DFT results

PBEsol+DMFT run on Au1 Co4 Sc1 (F-43m), neutral Sc_{Au} center, simulation box of 24 atoms finished: maximum long-time d-shell magnetic moment in the paramagnetic phase = 0.695 μ_B, largest instantaneous d-shell magnetic moment = 1.550 μ_B
PET-OMat-S (machine-learned potential) run on Al1 In1 O8 W2 (Cm) (remark: doubtful) finished: B_0 = 197 GPa
PBEsol run on Ag6 Au1 Zn2(110) slab (C2/m), 11.4 Å thick finished: density of states within about 0.2 eV of the Fermi energy = 0.233 states/eV per atom
PBEsol run on Cu8 In1(100) slab (I4/mmm), 3.9 Å thick (remark: doubtful) finished: work function φ = 4.4 eV